Simulation summary

Compound, Symmetry, Case, Functional, Remark, Result
Hf2TiAlC4, Pmmm, -, DFT (LDA), -, N(E) within ~0.2 eV of EF 0.318 states/eV per atom
hexagonal Ca₂PdCuP₂, "P-6m2, No. 187", -, MS1, -, formation energy -0.93 eV/atom
MoV, Pm-3m, -, HSEsol, without LO-TO splitting, highest-frequency Γ mode without LO–TO splitting 316 cm-1
tetragonal Na₂TlNbO₄, "I-42m, No. 121", under biaxial strain of -1% in the (001) plane, GAM, -, lowest optical phonon frequency at Γ (imaginary shown as negative) 51.18 cm-1; average electronic part of the relative permittivity 3.537; polarization-averaged long-wavelength refractive index 1.881; double refraction (ne − no) -0.091